Relaxed structures from a DFT study of interstitial O near the interface of amorphous Hf0.5Zr0.5O2 on amorphous SiO2

They can include metastable forms and reference structures, such as a clean host or a free molecule. Learned potentials proposed many of the starting structures, and made any amorphous part.

A periodic cell (Hf20O151Si35Zr20), relaxed in r2SCAN:
226
Lattice="11 0 0 0 11 0 0 0 24.4819" pbc="T T T"
O 7.078 3.694 0.067
Hf 8.021 7.365 0.113
Si 8.027 2.364 0.182
Zr 3.279 10.751 0.242
O 1.228 3.292 0.549
O 0.75 8.669 0.457
O 7.054 1.222 0.879
Hf 4.303 7.575 0.937
O 9.354 2.784 1.061
Zr 10.633 4.65 1.136
O 6.226 7.962 1.238
O 1.566 0.251 1.3
Hf 10.787 10.279 1.268
O 8.715 5.849 1.425
O 9.027 8.727 1.398
Zr 7.284 10.108 1.492
O 3.959 0.869 1.882
O 3.37 9.228 1.915
O 9.097 0.164 2.012
Zr 2.231 2.137 2.093
O 0.624 5.925 2.324
O 4.202 3.334 2.497
O 3.424 6.68 2.524
Hf 5.669 1.933 2.724
O 7.395 2.976 2.822
O 5.822 10.814 2.928
O 0.261 1.636 3.008
O 0.212 9.093 2.96
Hf 9.299 1.927 3.125
Hf 7.857 4.949 3.07
O 9.816 4.149 3.191
Hf 1.652 7.633 3.3
O 7.544 9.172 3.338
Zr 9.335 8.266 3.442
O 1.734 3.625 3.457
Zr 3.672 10.451 3.533
Zr 3.887 4.983 3.699
O 5.952 5.364 3.689
O 2.583 1.057 3.97
O 8.25 6.59 4.277
O 8.209 0.646 4.374
Zr 0.319 5.038 4.399
O 10.894 7.136 4.495
O 2.711 8.781 4.564
O 5.425 1.734 4.687
O 2.152 6.017 4.68
Zr 6.654 10.211 4.875
Hf 1.157 2.027 5.035
O 7.963 3.932 5.069
O 10.074 2.31 5.227
O 9.277 9.098 5.335
O 4.64 10.243 5.258
O 3.864 3.902 5.419
O 6.116 8.285 5.487
O 4.462 6.364 5.608
Zr 6.509 6.351 5.596
O 0.342 0.167 5.676
O 1.218 3.92 5.889
Zr 9.241 0.353 6.099
O 10.113 5.381 6.132
Hf 4.118 8.427 6.225
O 7.349 4.494 6.269
Hf 4.471 2.2 6.412
Zr 9.832 7.384 6.391
O 2.446 1.671 6.674
Hf 2.741 5.202 6.668
O 7.306 10.689 6.728
Zr 9.233 3.581 6.75
O 7.984 6.941 7.117
O 8.428 1.822 7.245
O 0.535 8.066 7.228
Zr 0.903 10.122 7.253
O 2.845 9.762 7.405
O 3.142 7.054 7.523
O 4.899 0.548 7.591
O 5.878 2.856 7.732
O 9.845 10.301 7.79
O 3.423 3.733 8.013
O 5.105 8.739 7.986
O 10.989 3.089 8.1
O 1.257 5.516 8.121
O 5.761 5.783 8.244
Zr 6.784 0.995 8.316
Zr 1.854 2.292 8.6
O 0.914 0.492 8.73
O 8.805 4.25 8.688
Hf 1.687 7.417 8.918
Hf 7.75 6.05 8.958
Hf 4.05 10.353 9.039
Hf 5.099 4.027 9.348
O 9.769 6.56 9.285
Zr 10.808 4.684 9.382
Hf 4.906 7.372 9.44
O 3.356 1.298 9.582
O 8.443 1.17 9.745
O 3.186 8.531 9.735
O 0.443 8.945 9.694
O 6.09 10.457 9.682
Zr 10.111 10.823 9.791
O 6.944 7.586 9.918
O 3.716 5.836 10.029
O 5.965 2.223 10.188
O 6.851 4.658 10.292
O 1.397 3.551 10.39
O 1.038 6.267 10.606
Hf 7.971 2.967 10.675
O 9.054 9.305 10.742
O 9.851 3.713 11.05
Zr 10.392 7.699 11
O 3.988 3.664 11.118
Zr 7.051 9.37 11.108
O 10.894 0.908 11.19
O 5.102 8.315 11.391
O 3.908 10.597 11.359
Hf 4.217 1.683 11.489
Hf 2.584 5.077 11.562
Hf 0.286 2.62 11.998
O 8.97 6.637 12.025
Si 4.173 9.306 12.296
O 7.342 10.914 12.277
O 2.386 1.889 12.44
O 7.84 2.466 12.546
O 0.346 7.921 12.692
O 5.421 1.577 13.026
O 1.039 4.352 13.081
O 3.479 5.919 13.115
O 7.26 8.208 13.114
O 2.917 8.699 13.109
Si 6.992 1.22 13.158
Si 8.39 7.051 13.45
O 5.213 9.739 13.501
Si 1.859 1.431 13.938
O 0.327 1.904 13.872
O 1.983 10.861 14.111
Si 0.055 7.623 14.244
O 7.701 5.854 14.283
Si 6.153 8.676 14.266
O 9.653 4.16 14.362
O 9.45 7.796 14.436
Si 0.247 4.576 14.527
Si 4.317 6.044 14.482
O 5.35 7.315 14.538
Si 2.308 9.351 14.478
O 7.418 0.937 14.694
O 5.065 4.614 14.706
O 0.435 6.156 14.761
O 2.798 2.177 14.999
O 0.975 8.661 15.06
Si 8.405 4.745 15.242
O 7.022 9.403 15.423
O 3.409 9.301 15.661
O 7.222 3.792 15.845
O 0.712 3.892 15.914
O 3.459 6.283 15.857
Si 7.651 10.87 15.861
Si 5.605 3.905 16.067
O 9.208 10.92 16.337
O 4.948 2.451 16.381
Si 3.396 2.004 16.487
O 9.135 5.431 16.509
O 3.091 0.515 17.008
O 0.308 1.446 16.952
Si 3.369 9.944 17.142
O 6.853 0.295 17.195
Si 0.898 2.96 17.215
O 5.078 4.824 17.318
Si 4.197 6.199 17.306
Si 10.003 0.67 17.544
O 2.501 2.931 17.475
O 5.298 7.361 17.557
O 4.78 9.848 17.836
Si 8.927 5.721 18.073
O 2.374 9.081 18.076
O 9.148 1.823 18.333
O 7.604 6.553 18.294
Si 6.179 10.382 18.323
O 3.089 6.473 18.457
O 0.161 3.488 18.566
O 10.186 6.571 18.597
Si 6.435 7.528 18.697
O 7.021 9.04 18.671
O 10.355 10.58 18.694
O 8.713 4.351 18.892
Si 2.594 7.875 19.146
Si 9.692 3.112 19.165
O 5.966 0.26 19.641
O 1.202 7.604 19.849
Si 10.659 7.236 19.98
O 5.902 7.114 20.174
Si 9.884 10.209 20.203
O 3.635 8.363 20.305
O 9.859 8.602 20.338
O 8.414 10.771 20.559
Si 7.011 0.518 20.825
O 9.687 2.86 20.779
O 7.206 2.105 20.923
O 10.444 6.162 21.183
Si 4.721 7.549 21.196
O 10.922 10.904 21.241
Si 8.376 2.858 21.74
O 3.953 6.272 21.825
O 7.831 4.331 22.107
O 6.328 10.988 22.181
O 5.398 8.507 22.337
Si 0.427 0.325 22.707
O 0.99 1.864 22.704
Si 10.664 6.581 22.735
O 1.044 7.494 22.651
O 5.216 4.208 22.789
O 2.611 4.099 22.873
Si 3.892 5.13 22.99
O 1.724 10.268 23.03
O 8.574 2.054 23.149
Si 6.111 9.727 23.133
Si 6.708 4.621 23.25
O 9.432 7.452 23.254
Si 1.976 2.799 23.613
O 6.775 6.162 23.643
Si 1.598 8.654 23.593
O 10.808 5.343 23.779
O 10.421 0.004 23.901
O 7.487 9.327 23.897
O 3.176 8.582 23.965
O 3.092 1.782 24.212
O 3.929 5.896 24.409
O 5.239 10.224 24.426

A periodic cell (Hf20O151Si35Zr20, charge -1, net moment 1 μB), relaxed in r2SCAN:
226
Lattice="11 0 0 0 11 0 0 0 24.4819" pbc="T T T"
O 7.093 3.689 0.071
Hf 8.09 7.341 0.133
Si 8.05 2.364 0.182
Zr 3.33 10.748 0.219
O 0.789 8.681 0.416
O 1.283 3.261 0.533
O 7.079 1.23 0.885
Hf 4.372 7.587 0.916
O 9.379 2.774 1.051
Zr 10.677 4.648 1.135
O 6.3 7.968 1.232
O 1.624 0.258 1.25
Hf 10.842 10.286 1.25
O 8.783 5.789 1.365
O 9.104 8.714 1.379
Zr 7.337 10.089 1.477
O 4.013 0.855 1.857
O 3.418 9.222 1.894
O 9.139 0.155 1.979
Zr 2.285 2.124 2.088
O 0.677 5.926 2.294
O 4.248 3.317 2.481
O 3.487 6.683 2.479
Hf 5.724 1.917 2.69
O 7.448 2.959 2.89
O 0.32 9.113 2.921
O 5.892 10.792 2.901
O 0.308 1.594 2.984
Hf 9.352 1.916 3.1
Hf 7.918 4.942 3.087
O 9.882 4.137 3.177
Hf 1.746 7.639 3.27
O 7.637 9.175 3.309
O 1.749 3.596 3.431
Zr 9.445 8.302 3.442
O 5.982 5.452 3.529
Zr 3.74 10.439 3.526
Zr 3.98 4.994 3.679
O 2.643 1.056 3.963
O 8.4 6.65 4.141
O 8.284 0.63 4.369
Zr 0.402 5.047 4.374
O 0.024 7.162 4.49
O 2.779 8.779 4.534
O 5.468 1.691 4.644
O 2.253 6.005 4.633
Zr 6.743 10.137 4.851
Hf 1.207 2.059 5.014
O 10.087 2.382 5.18
O 7.771 4.393 5.178
O 4.744 10.184 5.204
O 9.406 9.119 5.338
O 3.945 3.876 5.375
O 6.204 8.22 5.421
Zr 6.64 6.252 5.538
O 0.395 0.215 5.63
O 4.553 6.309 5.64
O 1.318 3.932 5.871
Zr 9.331 0.376 6.089
O 10.194 5.349 6.06
Hf 4.219 8.368 6.221
Hf 4.512 2.153 6.346
Zr 9.943 7.367 6.368
Zr 9.027 3.65 6.527
O 2.499 1.655 6.641
Hf 2.821 5.211 6.664
O 7.438 10.581 6.724
O 8.088 6.999 7.026
Zr 1.044 10.114 7.15
O 8.44 1.824 7.176
O 2.971 9.803 7.212
O 6.547 5.054 7.256
O 0.562 8.11 7.298
O 4.969 0.462 7.471
O 3.078 7.089 7.481
O 5.966 2.657 7.69
O 10.016 10.416 7.807
O 3.493 3.723 7.976
O 5.133 8.672 7.98
O 0.066 2.947 8.103
O 1.274 5.5 8.108
Zr 6.868 0.832 8.245
O 8.889 4.327 8.387
Zr 1.887 2.29 8.57
O 1.27 0.309 8.77
O 5.357 5.787 8.789
Hf 7.632 6.004 8.832
Hf 3.985 10.484 8.94
Hf 1.726 7.356 9.046
Hf 5.214 3.796 9.262
Zr 10.775 4.646 9.258
O 9.623 6.505 9.291
O 3.542 1.455 9.559
Hf 4.825 7.544 9.591
O 6.022 10.409 9.649
O 8.46 0.993 9.717
O 3.121 8.781 9.652
O 0.405 8.826 9.822
Zr 10.282 10.669 9.804
O 6.913 7.59 9.928
O 7.034 4.438 10.107
O 3.246 6.336 10.212
O 6.012 2.123 10.289
O 1.417 3.542 10.376
O 0.789 6.122 10.605
Hf 8.005 2.745 10.696
O 9.058 9.299 10.788
O 9.822 3.651 10.922
O 4.027 3.83 10.994
Zr 10.248 7.548 11.009
O 10.956 0.937 11.107
Zr 7.058 9.391 11.066
Hf 4.224 1.799 11.526
O 5.068 8.456 11.488
O 3.885 10.758 11.46
Hf 2.485 5.115 11.559
Hf 0.277 2.657 11.934
O 8.829 6.606 12.123
O 7.186 10.922 12.289
Si 4.147 9.464 12.377
O 2.388 2.026 12.464
O 7.9 2.399 12.6
O 0.311 7.796 12.669
O 5.407 1.722 13.093
O 0.915 4.404 13.067
O 2.87 8.784 13.107
Si 6.942 1.229 13.202
O 3.383 5.908 13.161
O 7.185 8.271 13.168
Si 8.3 7.109 13.531
O 5.126 9.839 13.65
O 0.283 1.933 13.822
Si 1.823 1.508 13.931
O 1.969 10.94 14.116
Si 0.005 7.629 14.227
Si 6.073 8.721 14.317
O 9.556 4.212 14.363
O 7.623 5.954 14.436
O 9.41 7.867 14.447
Si 0.154 4.613 14.52
Si 4.237 6.072 14.502
O 5.251 7.36 14.546
Si 2.243 9.414 14.472
O 7.365 0.914 14.73
O 5.018 4.657 14.74
O 0.355 6.182 14.827
O 2.739 2.24 15.023
O 0.897 8.722 15.006
Si 8.345 4.782 15.294
O 6.965 9.394 15.501
O 3.304 9.33 15.691
O 7.167 3.816 15.886
O 0.635 3.889 15.886
O 3.394 6.301 15.891
Si 7.612 10.861 15.901
Si 5.551 3.941 16.095
O 4.893 2.486 16.411
O 9.176 10.921 16.354
Si 3.338 2.05 16.505
O 9.136 5.382 16.566
O 3.038 0.562 17.031
O 0.264 1.467 16.96
O 6.844 0.324 17.243
Si 0.836 2.991 17.201
Si 3.317 9.99 17.158
Si 4.149 6.231 17.326
O 5.027 4.855 17.354
O 2.436 2.979 17.485
Si 9.964 0.687 17.553
O 5.255 7.394 17.556
O 4.749 9.896 17.814
Si 8.901 5.732 18.11
O 2.35 9.139 18.13
O 9.106 1.847 18.333
O 7.579 6.583 18.254
Si 6.14 10.406 18.345
O 0.1 3.53 18.549
O 3.055 6.515 18.488
O 10.156 6.592 18.622
Si 6.405 7.542 18.684
O 6.974 9.059 18.691
O 10.326 10.598 18.7
O 8.665 4.382 18.961
Si 9.65 3.132 19.173
Si 2.576 7.919 19.18
O 5.927 0.269 19.674
O 1.176 7.658 19.868
Si 10.642 7.258 20
O 5.884 7.099 20.155
Si 9.867 10.224 20.211
O 3.634 8.386 20.332
O 9.826 8.617 20.354
O 8.398 10.793 20.56
Si 6.993 0.531 20.841
O 9.682 2.845 20.779
O 7.192 2.119 20.936
O 10.462 6.164 21.185
Si 4.729 7.551 21.198
O 10.924 10.913 21.229
Si 8.378 2.855 21.748
O 3.96 6.271 21.814
O 7.861 4.335 22.121
O 6.333 10.991 22.202
O 5.442 8.497 22.323
O 1.099 7.474 22.635
Si 0.467 0.324 22.688
O 1.038 1.859 22.674
Si 10.718 6.563 22.74
O 5.25 4.22 22.777
O 2.649 4.094 22.86
Si 3.92 5.132 22.984
O 1.762 10.259 22.981
O 8.58 2.041 23.146
Si 6.161 9.705 23.135
Si 6.735 4.632 23.262
O 9.489 7.435 23.261
Si 2.027 2.783 23.596
O 6.804 6.172 23.648
Si 1.645 8.653 23.562
O 10.878 5.315 23.759
O 10.466 0.017 23.885
O 3.222 8.586 23.938
O 7.549 9.313 23.87
O 3.162 1.762 24.15
O 3.967 5.907 24.393
O 5.295 10.179 24.438

A periodic cell (Hf20O151Si35Zr20, charge +1, net moment 1 μB), relaxed in r2SCAN:
226
Lattice="11 0 0 0 11 0 0 0 24.4819" pbc="T T T"
O 7.092 3.756 0.09
Hf 8.002 7.432 0.131
Si 8.049 2.437 0.184
Zr 3.236 10.812 0.303
O 0.825 8.677 0.503
O 1.165 3.353 0.563
O 7.087 1.305 0.923
Hf 4.324 7.643 0.947
O 9.351 2.861 1.089
Zr 10.586 4.737 1.085
Hf 10.779 10.285 1.213
O 6.236 8.09 1.258
O 1.488 0.353 1.385
O 9.026 8.815 1.402
O 8.672 5.952 1.491
Zr 7.329 10.173 1.482
O 3.944 0.932 1.94
O 3.365 9.333 1.935
O 9.205 0.284 2.051
Zr 2.299 2.285 2.124
O 0.631 6.002 2.225
O 4.379 3.376 2.504
O 3.424 6.808 2.543
Hf 5.739 1.959 2.689
O 5.846 10.839 2.824
O 7.439 3.026 2.975
O 0.18 9.139 2.958
Hf 9.338 2.042 3.15
O 0.377 2.019 3.191
O 2.087 4.026 3.177
O 9.824 4.231 3.197
Hf 7.858 5.029 3.17
Hf 1.614 7.696 3.245
O 7.607 9.294 3.387
Zr 9.357 8.312 3.483
O 5.971 5.541 3.588
Zr 3.667 10.521 3.555
Zr 3.918 5.083 3.652
O 2.586 1.155 4.044
Zr 0.488 4.974 4.223
O 8.238 0.748 4.385
O 8.369 6.621 4.405
O 10.944 7.059 4.402
O 2.506 8.949 4.557
O 5.383 1.491 4.683
O 2.229 6.104 4.763
Zr 6.669 10.442 4.791
O 4.753 9.848 5.121
Hf 1.066 1.865 5.186
O 9.964 2.395 5.313
O 7.534 4.32 5.346
O 9.457 8.981 5.421
O 4.115 4.07 5.466
O 4.625 6.686 5.506
O 6.752 8.307 5.507
O 1.405 3.798 5.688
Zr 6.538 6.123 5.732
O 0.241 0.144 5.845
O 10.328 5.152 5.959
Zr 9.178 0.507 6.199
Zr 9.86 7.12 6.242
Hf 3.75 8.405 6.195
Hf 4.443 2.228 6.397
O 2.471 1.638 6.726
Zr 8.947 3.792 6.679
Hf 2.68 5.088 6.675
O 7.27 10.772 6.681
O 6.966 8.035 6.784
O 8.267 6.042 7.117
O 0.487 7.837 7.197
O 8.34 1.942 7.285
O 2.629 9.729 7.417
Zr 0.622 9.894 7.384
O 4.852 0.552 7.538
O 3.14 6.913 7.539
O 5.888 2.897 7.658
O 4.943 8.747 7.839
O 9.664 10.367 7.883
O 3.41 3.661 8.013
O 0.025 3.017 8.077
O 1.236 5.393 8.121
O 5.807 5.719 8.171
Zr 6.716 1.019 8.324
Zr 1.794 2.158 8.631
O 0.842 0.381 8.798
O 8.754 4.079 8.777
Hf 1.669 7.285 8.931
Hf 3.976 10.317 8.995
Hf 7.768 5.936 9.113
Hf 5.054 4.002 9.337
O 9.77 6.421 9.348
Hf 4.883 7.342 9.313
Zr 10.802 4.536 9.395
O 3.352 1.227 9.584
O 0.389 8.841 9.558
O 6.02 10.415 9.628
O 6.92 7.626 9.736
O 3.161 8.465 9.688
O 8.389 1.145 9.769
Zr 10.012 10.848 9.877
O 3.763 5.782 10.008
O 5.943 2.203 10.121
O 1.375 3.463 10.416
O 6.794 4.641 10.361
O 1.067 6.201 10.61
Hf 7.956 2.943 10.682
O 9.03 9.245 10.749
Zr 10.372 7.647 10.974
O 3.97 3.602 11.102
O 9.835 3.666 11.1
Zr 6.999 9.331 11.072
O 10.843 0.87 11.281
O 5.09 8.245 11.317
O 3.874 10.52 11.326
Hf 4.175 1.615 11.486
Hf 2.595 5.025 11.576
O 8.924 6.587 11.956
Hf 0.271 2.588 12.068
O 7.334 10.886 12.208
Si 4.163 9.226 12.253
O 2.377 1.855 12.447
O 7.818 2.433 12.549
O 0.344 7.873 12.646
O 5.407 1.51 12.99
Si 6.982 1.169 13.13
O 1.062 4.323 13.098
O 3.499 5.866 13.111
O 7.252 8.159 13.067
O 2.925 8.631 13.101
Si 8.38 7.003 13.403
O 5.228 9.674 13.431
O 0.355 1.859 13.927
Si 1.892 1.401 13.965
O 2.072 10.834 14.098
O 7.711 5.8 14.237
Si 0.059 7.607 14.208
Si 6.162 8.629 14.236
O 9.685 4.14 14.379
O 9.449 7.757 14.369
Si 0.275 4.572 14.548
Si 4.331 5.999 14.486
O 5.364 7.271 14.524
Si 2.339 9.313 14.47
O 7.415 0.876 14.654
O 5.081 4.573 14.713
O 0.458 6.156 14.748
O 2.834 2.178 14.997
O 0.965 8.668 15.009
Si 8.417 4.728 15.238
O 7.035 9.359 15.385
O 3.428 9.244 15.662
Si 7.654 10.829 15.838
O 7.245 3.771 15.851
O 0.752 3.908 15.934
O 3.473 6.252 15.857
Si 5.627 3.882 16.083
O 9.206 10.918 16.329
O 4.971 2.428 16.403
Si 3.417 1.982 16.491
O 9.124 5.464 16.489
O 0.306 1.458 16.931
O 3.088 0.481 16.963
Si 3.372 9.914 17.137
O 6.832 0.259 17.151
Si 0.921 2.954 17.225
O 5.102 4.816 17.323
Si 4.209 6.185 17.311
Si 10.003 0.684 17.528
O 2.521 2.898 17.487
O 5.297 7.36 17.564
O 4.762 9.85 17.878
Si 8.926 5.742 18.059
O 2.365 9.055 18.06
O 9.153 1.836 18.328
O 7.597 6.555 18.311
Si 6.177 10.384 18.319
O 3.097 6.457 18.46
O 0.183 3.482 18.575
O 10.18 6.605 18.576
Si 6.429 7.533 18.71
O 7.016 9.046 18.683
O 10.375 10.602 18.677
O 8.735 4.365 18.87
Si 2.595 7.861 19.142
Si 9.705 3.125 19.159
O 6.007 0.309 19.609
O 1.205 7.59 19.85
Si 10.651 7.272 19.958
O 5.895 7.128 20.191
Si 9.911 10.252 20.19
O 3.626 8.37 20.303
O 9.874 8.647 20.326
O 8.452 10.832 20.56
Si 7.038 0.568 20.803
O 9.693 2.901 20.78
O 7.216 2.156 20.925
O 10.398 6.225 21.177
Si 4.719 7.583 21.208
O 10.973 10.938 21.217
Si 8.382 2.912 21.739
O 3.95 6.322 21.875
O 7.829 4.38 22.122
O 6.343 0.04 22.153
O 5.396 8.561 22.336
Si 0.443 0.355 22.693
O 1.014 1.89 22.728
Si 10.628 6.662 22.717
O 1.025 7.552 22.653
O 5.216 4.252 22.825
O 2.607 4.154 22.927
Si 3.895 5.178 23.034
Si 6.083 9.803 23.12
O 1.738 10.307 23.071
O 8.59 2.115 23.16
Si 6.71 4.675 23.267
O 9.423 7.546 23.278
Si 1.627 8.679 23.604
Si 1.949 2.859 23.657
O 10.746 5.399 23.737
O 6.774 6.217 23.663
O 10.407 0.004 23.857
O 7.454 9.409 23.912
O 3.2 8.615 23.981
O 3.059 1.877 24.333
O 5.18 10.343 24.374
O 3.957 5.944 24.46

A periodic cell (Hf20O151Si35Zr20, charge +2), relaxed in HSE06:
226
Lattice="11 0 0 0 11 0 0 0 24.4819" pbc="T T T"
O 7.035 3.74 0.129
Si 8.007 2.44 0.223
Hf 7.976 7.418 0.16
Zr 3.253 10.864 0.282
O 1.166 3.354 0.562
O 0.908 8.634 0.684
Hf 4.333 7.599 0.921
O 7.052 1.31 0.981
O 9.31 2.888 1.125
Zr 10.581 4.709 1.09
Hf 10.738 10.387 1.191
O 1.481 0.386 1.333
O 6.222 8.108 1.28
O 8.963 8.841 1.422
O 8.684 5.928 1.5
Zr 7.243 10.146 1.501
O 3.932 0.946 1.928
O 3.306 9.333 1.882
O 9.172 0.307 2.024
Zr 2.314 2.333 2.14
O 0.641 6.063 2.146
O 3.401 6.808 2.512
O 4.364 3.365 2.595
Hf 5.737 1.959 2.743
Hf 1.492 7.898 2.768
O 0.068 9.333 2.943
O 5.788 10.83 2.855
O 0.386 2.005 3.147
O 7.459 3.021 3.057
Hf 9.327 2.021 3.16
O 2.087 4.106 3.181
O 9.896 4.255 3.233
Hf 7.923 5.024 3.199
O 7.489 9.256 3.427
Zr 9.299 8.42 3.481
Zr 3.622 10.508 3.507
O 6.027 5.452 3.605
Zr 3.947 5.139 3.716
O 2.601 1.177 4.02
Zr 0.556 5.149 4.198
O 10.95 7.176 4.259
O 2.39 8.912 4.325
O 8.203 0.675 4.371
O 8.317 6.726 4.378
O 5.38 1.443 4.728
Zr 6.568 10.374 4.849
O 2.31 6.137 4.952
O 4.634 9.722 5.043
Hf 1.075 1.879 5.139
O 9.971 2.296 5.262
O 4.742 6.708 5.299
O 7.668 4.428 5.448
O 9.433 9.099 5.384
O 4.074 4.051 5.504
O 1.304 3.815 5.647
Zr 6.637 6.224 5.691
O 0.288 0.141 5.816
O 10.307 5.279 5.909
Hf 3.505 8.176 5.881
O 6.697 8.386 5.881
Zr 9.189 0.403 6.135
Zr 9.901 7.237 6.177
Hf 4.441 2.214 6.398
Zr 9.118 3.683 6.603
O 2.46 1.657 6.724
Hf 2.606 4.992 6.717
O 7.279 10.79 6.68
O 8.231 6.542 7.111
O 0.541 7.908 7.149
O 8.398 1.894 7.241
O 6.487 8.414 7.25
O 2.747 9.612 7.306
Zr 0.749 9.966 7.354
O 4.881 0.509 7.497
O 3.17 6.833 7.473
O 5.084 8.526 7.561
O 5.895 2.844 7.666
O 9.758 10.334 7.846
O 0.083 3.019 8.05
O 3.408 3.613 8.073
O 1.192 5.431 8.135
O 5.841 5.698 8.167
Zr 6.771 1.006 8.286
O 8.847 4.185 8.562
Zr 1.817 2.164 8.656
O 0.927 0.353 8.794
Hf 1.699 7.309 8.874
Hf 4.02 10.359 8.941
Hf 7.821 5.956 9.025
Hf 5.11 3.956 9.339
Zr 10.803 4.543 9.386
O 9.792 6.395 9.44
Hf 4.921 7.259 9.371
O 3.297 8.464 9.528
O 6.016 10.29 9.528
O 3.375 1.182 9.582
O 0.452 8.831 9.571
O 8.396 1.086 9.719
O 6.922 7.548 9.823
Zr 10.045 10.786 9.832
O 3.842 5.75 10.041
O 5.958 2.145 10.123
O 6.895 4.564 10.269
O 1.372 3.462 10.406
O 1.148 6.238 10.6
Hf 7.953 2.853 10.706
O 9.054 9.22 10.727
O 9.821 3.612 11.02
Zr 10.435 7.64 11.013
O 3.978 3.568 11.085
Zr 7.019 9.287 11.062
O 10.832 0.879 11.197
O 5.097 8.231 11.347
O 3.911 10.502 11.331
Hf 4.17 1.589 11.51
Hf 2.6 4.999 11.588
O 9.023 6.605 12.033
Hf 0.265 2.562 12.054
O 7.273 10.884 12.129
Si 4.201 9.229 12.287
O 2.361 1.836 12.45
O 7.819 2.387 12.558
O 0.379 7.92 12.676
O 5.402 1.508 13.007
Si 6.964 1.125 13.124
O 1.033 4.303 13.079
O 3.492 5.842 13.112
O 7.291 8.169 13.064
O 2.968 8.64 13.14
Si 8.434 7.035 13.45
O 5.266 9.677 13.456
O 0.331 1.825 13.899
Si 1.869 1.38 13.973
O 2.057 10.818 14.103
Si 0.089 7.624 14.234
Si 6.188 8.607 14.238
O 7.742 5.847 14.283
O 9.665 4.142 14.384
O 9.487 7.808 14.412
Si 0.254 4.567 14.541
Si 4.333 5.996 14.481
O 5.372 7.257 14.482
Si 2.372 9.314 14.509
O 7.44 0.789 14.615
O 5.075 4.573 14.71
O 0.453 6.146 14.719
O 2.8 2.158 15.008
O 1.019 8.64 15.056
Si 8.415 4.737 15.264
O 7.063 9.302 15.4
O 3.454 9.286 15.706
O 7.229 3.783 15.848
O 3.486 6.274 15.847
Si 7.643 10.787 15.842
O 0.732 3.901 15.923
Si 5.613 3.893 16.087
O 4.938 2.451 16.405
O 9.17 10.918 16.377
Si 3.39 1.993 16.506
O 9.13 5.437 16.525
O 0.266 1.475 16.937
O 3.081 0.499 17.003
O 6.744 0.234 17.09
Si 0.888 2.965 17.229
Si 3.356 9.935 17.19
O 5.097 4.836 17.318
Si 4.213 6.207 17.305
O 2.486 2.911 17.488
Si 9.982 0.693 17.555
O 5.305 7.377 17.554
O 4.71 9.863 17.997
Si 8.919 5.738 18.089
O 2.332 9.061 18.08
O 7.603 6.573 18.318
Si 6.158 10.396 18.319
O 9.138 1.833 18.374
O 3.101 6.48 18.448
O 0.153 3.491 18.58
O 10.176 6.59 18.61
Si 6.432 7.552 18.702
O 7.013 9.065 18.669
O 10.379 10.608 18.687
O 8.713 4.369 18.907
Si 9.687 3.131 19.191
Si 2.585 7.864 19.152
O 6.076 0.358 19.584
O 1.213 7.561 19.882
Si 10.656 7.266 19.98
O 5.894 7.156 20.183
Si 9.934 10.248 20.196
O 3.61 8.367 20.318
O 9.89 8.647 20.336
O 8.493 10.844 20.604
Si 7.069 0.567 20.811
O 9.681 2.918 20.817
O 7.219 2.151 20.986
O 10.398 6.236 21.212
Si 4.711 7.577 21.201
O 0.033 10.912 21.202
Si 8.378 2.919 21.786
O 3.953 6.301 21.851
O 6.338 10.993 22.122
O 7.82 4.382 22.182
O 5.38 8.53 22.359
Si 0.441 0.327 22.687
O 1.019 1.852 22.756
O 5.2 4.237 22.824
Si 10.59 6.646 22.754
O 0.973 7.551 22.775
O 2.586 4.144 22.904
Si 3.879 5.161 23.006
Si 6.074 9.784 23.111
O 8.576 2.126 23.214
O 1.701 10.268 23.162
Si 6.678 4.662 23.303
O 9.392 7.532 23.316
Si 1.946 2.856 23.653
O 6.731 6.198 23.73
Si 1.63 8.653 23.699
O 10.698 5.373 23.759
O 10.36 10.956 23.801
O 7.425 9.396 23.936
O 3.204 8.59 23.991
O 3.078 1.904 24.328
O 3.93 5.924 24.432
O 5.174 10.351 24.361
